formula  symmetry  case  method  remark  formation energy [eV/atom]  lab value
2H-CSi  -  -  DFT (PBEsol)  -  -0.27  CSi (phase not stated): formation enthalpy = -65.3 kJ/mol (298 K, marked uncertain)
MoSTe  R3m  -  MACE-MPA-0 (machine-learned potential)  doubtful: it includes the strain energy of another functional's geometry  -0.48  -
In4GaSb5  Imm2  -  DFT-LDA  -  -0.11  -
CMoSnZr  Pmm2  -  DFT (PBE)  -  0.71  -
CuY3S3TeSe  P-6  -  PET-OMAD-S (machine-learned potential)  -  -1.21  -
AlB3Sb4  C2/m  -  PBE+D3(BJ)  -  0.42  -
La2CuS4  I4/mmm  -  PBE+D3(BJ)  -  -1.70  -
CdK2O6Se2  R-3m  -  r2SCAN meta-GGA  -  -1.44  -
C3Mn2Ti5  R-3m  -  DFT (PBE)  -  -0.45  -
PtW3  P2/m  -  SCAN  doubtful: it includes the strain energy of another functional's geometry  0.07  -
AlCrO6Sr3  R-3c  -  PBE+U  -  -3.00  -
Fe3Sb  Pm-3m  -  DFT (PBEsol)  -  0.12  -
Cd3H4O5  P-3m1  -  MACE-MPA-0+D3(BJ) (machine-learned potential)  -  -1.21  -
Heusler LuCu2In  Fm-3m  -  r2SCAN meta-GGA  doubtful: it includes the strain energy of another functional's geometry  -0.36  -
AsIPbZn  Pmm2  -  MACE-MPA-0 (machine-learned potential)  -  -0.23  -
Ga2Ge2Te5  P-3m1  -  rev-vdW-DF2  -  -0.14  -
Pt3IrAl4  R3  -  DFT-LDA  doubtful: it includes the strain energy of another functional's geometry  -0.99  -
Mg4S5Zn  C2/m  -  DFT (PBE)  -  -1.24  -
wurtzite AlP  P6_3mc  -  PET-MAD-S 1.6+D3(BJ) (machine-learned potential)  -  -0.71  AlP (F-43m): formation enthalpy = -166.5 kJ/mol, or -0.8628 eV/atom (single crystal, 298 K)
LiNaO  P4/nmm  -  DFT (PBEsol)  -  -1.54  -
V2S5  I4/mmm  -  DFT (PBEsol)  -  -0.37  -
C5Hf2Si3  P3m1  -  DFT-LDA  doubtful: it includes the strain energy of another functional's geometry  -0.13  -
LaCuO3  Pm-3m  started as Pm-3m  SevenNet-l3i5 (machine-learned potential)  -  -1.98  -
L12 Fe3Ni  -  -  MACE-MPA-0 (machine-learned potential)  -  0.04  -